Within r2SCAN+rVV10, C12H8Cl2FeO4S8 (P-1, No. 2) is found to have an average partial charge on iron by Bader partitioning of 1.78 e, an average partial charge on hydrogen by Bader partitioning of 0.09 e, an average partial charge on carbon by Bader partitioning of 0.10 e, an average partial charge on oxygen by Bader partitioning of -1.23 e, an average partial charge on sulfur by Bader partitioning of 0.31 e and an average partial charge on chlorine by Bader partitioning of -0.62 e.

RbK2SbBr8 (P-1, No. 2) was studied in r2SCAN+rVV10, where its average partial charge on rubidium by Bader partitioning equals 0.87 e, its average partial charge on potassium by Bader partitioning equals 0.85 e, its average partial charge on antimony by Bader partitioning equals 1.70 e and its average partial charge on bromine by Bader partitioning equals -0.53 e.

Within r2SCAN+rVV10, C10H14AgNO6S (P21, No. 4) is found to have an average partial charge on silver by Bader partitioning of 0.68 e, an average partial charge on carbon by Bader partitioning of -0.01 e, an average partial charge on oxygen by Bader partitioning of -1.32 e, an average partial charge on nitrogen by Bader partitioning of -1.25 e, an average partial charge on hydrogen by Bader partitioning of 0.37 e and an average partial charge on sulfur by Bader partitioning of 3.38 e.

Within r2SCAN+U+rVV10, CsAgCoCl4 (P21/m) is found to have an average partial charge on cesium by Bader partitioning of 0.88 e, an average partial charge on silver by Bader partitioning of 0.61 e, an average partial charge on cobalt by Bader partitioning of 1.19 e and an average partial charge on chlorine by Bader partitioning of -0.67 e.

SrY5 (Cm) was studied in r2SCAN, where its average partial charge on strontium by Bader partitioning equals 0.92 e and its average partial charge on yttrium by Bader partitioning equals -0.18 e.

the potassium zinc tin fluoride K3Zn2SnF9 (P-3m1, No. 164) was studied in r2SCAN, where its average partial charge on potassium by Bader partitioning equals 0.90 e, its average partial charge on zinc by Bader partitioning equals 1.50 e, its average partial charge on tin by Bader partitioning equals 1.67 e and its average partial charge on fluorine by Bader partitioning equals -0.82 e.

Sc2Sb (I4/mmm) was studied in r2SCAN, where its average partial charge on scandium by Bader partitioning equals 1.10 e and its average partial charge on antimony by Bader partitioning equals -2.20 e.

Within r2SCAN, Mo2Zn9Al3 (P-3m1) is found to have an average partial charge on molybdenum by Bader partitioning of -1.15 e, an average partial charge on zinc by Bader partitioning of -0.08 e and an average partial charge on aluminum by Bader partitioning of 1.02 e.